DFT results

r2SCAN+rVV10//rev-vdW-DF2 predicts that SiHOCH(CH₂N(CH₃)₂)(CH₃)_ad → dmap_ad + SiH_ad at the (111) surface of NiSi₂ (Si-terminated) (dmap: 1-dimethylamino-2-propoxide) (remark: the same calculation in rev-vdW-DF2 missed its lab check) has an activation energy from the adsorbed reactant of 0.20 eV. RPBE//rev-vdW-DF2 predicts that the reaction Ru(cyclo[C(CH(CH3)2)CHCHC(CH2)CHCH])* → Ru* + cyclo[C(CH(CH3)2)CHCHC(CH2)CHCH]* on Ru(0001) (remark: this method puts whole depositions too far uphill) has a reaction energy with each species adsorbed separately of -0.37 eV. r2SCAN-D4//ωB97X-D3(BJ) gives the dissociation of an isolated CF₃CF₂CHF₂ molecule into CHF₂CFCF₃ and F⁻ upon capture of a free electron (parent molecule: 1,1,1,2,2,3,3-heptafluoropropane) (remark: not checked against measurements) a thermodynamic energy threshold E_thr at 0 K of 1.53 eV. r2SCAN on HSE06 geometries gives a vacancy of N in wurtzite AlN in P63mc (charge -2, spin 1/2, about Cs symmetry, nucleus: Al with 3 N at 1.95 to 1.96 Å, 2.69 Å from the atom with the most spin, mean of 2 alike) (remark: the sign means little, as η is near 1) an aluminum-27 nuclear quadrupole coupling eQV_zz/h of -5.70 MHz. r2SCAN with HSE06 band edges gives the point defect Moᵢ in A-La₂O₃ (remark: a lower state may be missing; a charge may not be stable; such peaks were too low in GaN) a PL band maximum ħω_max for radiative capture of a VBM hole in charge state +1 of 1.98 eV. rev-vdW-DF2 predicts that the band of the N-H stretch of hydrogen-bonded NH bonded to two Si (the lower in wavenumber of 2 such; one mode per cell) on a-Si₂N₂O surface (1.7 NH₂ nm⁻², 3.4 OH nm⁻², 3.4 NH nm⁻²) (simulation cell of 1.2 nm²) (remark: such values missed their lab check in r2SCAN+rVV10; one small patch, and a learned potential made the glass) has a harmonic vibrational wavenumber ν̃ of 3287 cm^-1. transition-state theory on optB88-vdW//r2SCAN+rVV10 gives the reaction O-H* + Ta(NtBu)(NMe2)3 → O-Ta(NHtBu)(NMe2)3* (Ta(NtBu)(NMe2)3 = (tert-butylimido)tris(dimethylamido)tantalum) on amorphous SiO₂ with a methylated surface, used as a model of SiOCH, having 2.8 Si-CH₃ and 1.4 OH per square nanometer (1.45 nm² supercell, gas pressure 10 Pa) (remark: r2SCAN+rVV10 missed its lab check on sticking probabilities; one patch of a glass that a learned potential made; the slab may have a lower form; with estimated vibrations) a log10 of the rate constant from the adsorbed state in s⁻¹ at 250 °C of 11.3. ωB97M-V/SMD//B3LYP-D4 gives the aqueous reaction between the OH⁻ anion and SiH₃-Cl that breaks the Si–Cl bond (3 additional explicit water molecules, 1 M etchant, direct pathway without adduct formation) (remark: this method missed its lab check) a Gibbs free energy of association of the separated reactants into the reactant complex at 25 °C of 33.0 kJ mol⁻¹ and a relative free energy of the product complex (PC) at 25 °C, with the sum of the isolated reactants set to zero of -91.0 kJ mol⁻¹. r2SCAN ΔSCF gives an O atom (neighbours Zn at 2.03 Å (which has 3 O), Zn at 2.03 Å (5 O), Zn at 2.05 Å (4 O), Zn at 2.10 Å (4 O), Zn at 2.23 Å (5 O); 2.54 Å from the defect) at interstitial H (charge -1; as H on metal; nearest metals Zn at 1.6 Å, Zn at 1.7 Å, Zn at 2.4 Å, Zn at 2.6 Å and Zn at 3.1 Å) in amorphous indium zinc oxide with an atomic In:Zn ratio of 1:5 (remark: not checked against measurements; a learned potential made the glass; usually not the lowest form at this charge; without the cell's charged background, about 0.2 eV higher per unit of positive charge) a core-electron binding energy shift ΔCEBE of O 1s from the O mean in the defect-free film of -0.48 eV. r2SCAN+rVV10 gives polar orthorhombic (Pca21) Hf0.5Zr0.5O2 with Zn on 9.38% of the cation sites and compensating vacancies on 4.69% of the O sites (stress-free, one quasi-random Zr15Hf14Zn3O61 cell) a volume per cation of 33.29 Å^3 and a mean polar off-site displacement of the anion sublattice from fluorite of 0.243 Å. r²SCAN gives PtAl2 in Fm-3m (fluorite-type structure, in tension along [111], other stresses relaxed) (remark: not checked against measurements; in r2SCAN an instability sets in before the peak) a nominal tensile strain at the stress maximum of 32.5 %. DFT-LDA predicts that antipolar orthorhombic Pbca HfO₂ with a cerium cation fraction of 6.25% (+3% biaxial strain relative to the polar phase's (111) plane, lowest-energy orientation for this phase, one Hf₃₀Ce₂O₆₄ SQS cell) (remark: not checked against measurements) has a calculated energy gap (counting any defect levels) of 2.09 eV. rev-vdW-DF2 predicts that the band of the Ge-O stretch of O bonded to Ge and Mo (mixed with the skeletal bend at Mo bonded to Cl and three O; one mode per cell) at the reacting site after the step O-H* + MoO2Cl2 → O-MoO2Cl* + HCl on Ge(100)-(2×1) with 0.5 ML OH and 0.5 ML H (one of each on every dimer, OH all on one side of the row) (simulation cell of 1.3 nm²) (remark: the product may have lower forms) has an average length of the bonds undergoing the stretching vibration of 1.858 Å. r2SCAN + defect scattering theory predicts that the point defect Ag(Ir) in Ir in Fm3̄m has a residual resistivity increase per at.% of defects, dilute limit of 3.33 μΩ cm per at.%. rev-vdW-DF2//r2SCAN+rVV10 gives the reaction O-H* + Hf(MeCp)2Me2 → O-Hf(MeCp)2Me* + CH4 (Hf(MeCp)2Me2 = dimethylbis(methylcyclopentadienyl)hafnium) on hydroxylated monoclinic ZrO2(-111), with 4.5 bridging OH per nm² (1.33 nm² cell) (remark: not checked against measurements) an energy change of reaction from isolated reactants to adsorbed products of -2.46 eV, a reaction energy including product desorption, relative to the separated reactants of -2.40 eV and a desorption energy of the gaseous by-product of 0.05 eV. HISS gives the point defect Irᵢ in monoclinic HfO₂ (spin-polarized, total moment 1 μB at charge state +2 and 0 μB at charge state +1) (remark: the host also self-traps holes; such values missed their lab check) an Eem for hole capture at q = +1 (vertical, if radiative) of 2.04 eV and a Franck-Condon photoionization energy for hole release from charge +2 of 4.05 eV. r²SCAN gives tetragonal (P42/nmc) Hf0.5Zr0.5O2 with Ca on 6.25% of the cation sites and compensating vacancies on 3.12% of the O sites (stress-free, one quasi-random Hf15Zr15Ca2O62 cell) (remark: the same calculation in r2SCAN+rVV10 missed its lab check; the tetragonal cell is distorted, and is tetragonal only on average) a mean static k value at fixed strain of 31.7, a lowest principal static dielectric constant at constant strain of 26.4, a second-largest principal static permittivity at constant strain of 31.2 and a largest eigenvalue of the static dielectric tensor at fixed strain of 37.5. GGA-PBEsol predicts that the point defect Alᵢ in AlIr in Pm3̄m (remark: the same calculation in r2SCAN missed its lab check on diffusion in compounds; pairs of vacancies form at almost no cost in this crystal; a lower path may exist) has a Q (formation plus migration), stoichiometric crystal at 300 °C of 8.89 eV. ωB97M-V/SMD//B3LYP-D4 with 12 explicit outer waters gives [Ru(C₂H₃N₃)(H₂O)₅]³⁺ + C₂H₃N₃ ⇌ [Ru(C₂H₃N₃)₂(H₂O)₄]³⁺ + H₂O in water (ligand, in any protonation state: 1,2,4-triazole) (remark: this method missed its lab check; the method's mean absolute error on like measurements is 1.8 log units) a log10 K_assoc at T = 25 °C of 6.2 and a standard Gibbs free energy of reaction at 25 °C of -35.5 kJ mol⁻¹. HSE predicts that the V(Al)–Hᵢ center in alpha-Al₂O₃ in R3̄c (charge -1, spin 1/2, about C1 symmetry, nucleus: Al with 6 O at 1.75 to 2.08 Å, 1.94 Å from the atom with the most spin) (remark: the isotropic part lacks core polarization) has a ²⁷Al Fermi contact coupling A_iso of -15.1 MHz and a b(²⁷Al) = (A∥ − A_iso)/2 of 1.20 MHz. optB88-vdW//rev-vdW-DF2 predicts that CH adsorbed on Co/Si-terminated CoSi2(110) (remark: the same calculation in rev-vdW-DF2 missed its lab check) has a formation energy relative to CH₄(g) and H₂(g) of 1.07 eV. PBE0-D3(BJ) predicts that the gas-phase reaction Sc(NEtMe)3 → Sc(NEtMe)2 + NEtMe (remark: not checked against measurements) has a bond dissociation enthalpy, ΔH_298 of 348.3 kJ mol⁻¹ and a reaction entropy change at 298 K, 1 bar of 206 J/(mol K). DFT-LDA predicts that perovskite CaTiO₃ with 2 substitutional La_Ca and 1 V_Ca in 8 formula units (lowest arrangement found, stress-free, space group Pmm2, pseudocubic axes a ≤ b ≤ c) (remark: not checked against measurements; the perovskite cell's tilts and polarity may come from its cation order; the cell is polar, so this may be a frozen ferroelectric's response; includes local shifts around the defects) has an ionic polarization calculated from formal charges of 25.3 μC/cm². B2GP-PLYP-D3(BJ)//ωB97X-D3(BJ) gives the gas-phase dissociative ionization e⁻ + AsCl2(NHtBu) → AsCl(NHtBu)⁺ + Cl + 2 e⁻ (remark: not checked against measurements) a thermodynamic energy threshold E_thr at 0 K of 9.96 eV.